DFT results

Se8S(11-1) surface (space group C2, #5) / r2SCAN+rVV10 / surface energy: 0.21 J/m²
HfNi4Si2(211) surface (space group P42/mnm, #136), non-spin-polarized / r²SCAN / surface energy: 2.15 J/m²
LiMnSe2(112) surface (space group I-42d, #122) / r²SCAN / surface energy: 0.42 J/m²
Y2IrGe6(110) surface (space group Cmce, #64) / r²SCAN / surface energy: 1.25 J/m²
Hf5InB8Bi(0001) surface (space group P3m1, #156) / r²SCAN / surface energy: 0.12 J/m²
ZrMoO5(110) surface (space group C2/c, #15) / r²SCAN / surface energy: 0.51 J/m²
Li4CaSi2S2(01-11) surface (space group P-3m1, #164) / r²SCAN / surface energy: 0.63 J/m²
Ca2Eu(BO3)2(10-1) surface (space group C2/c, #15) / r²SCAN / surface energy: 0.70 J/m²
Hf3Sb2N2(0001) surface (space group R-3m, #166) / r²SCAN / surface energy: 0.05 J/m²
TaNi5Te2(001) surface (space group I4/mmm, #139), non-spin-polarized / r2SCAN+D4 / surface energy: 0.23 J/m²
Ca3TeSe2(01-12) surface (space group P-3m1, #164) / r2SCAN+rVV10 / surface energy: 0.51 J/m²
BeZnGe2As4(110) surface (space group I-4, #82) / r²SCAN / surface energy: 0.80 J/m²
KBaPdTaO6 (space group Pnnm), (010) surface / r2SCAN+rVV10 / surface energy: 1.53 J/m²
potassium dimolybdate(1-10) surface (space group P-1, #2) / GGA-PBEsol / surface energy: 0.24 J/m²
ecandrewsite (zinc metatitanate), (10-14) face / r²SCAN / surface energy: 0.91 J/m²
scheelite-type thorium germanate(103) surface / r²SCAN / surface energy: 1.24 J/m²